Calculated properties

| Formula | Space group | Theory | net magnetization [μ_B/atom] |
|---|---|---|---|
| Sr3Hf2O7 | Cmc2_1 | DFT-r2SCAN | 0.00 |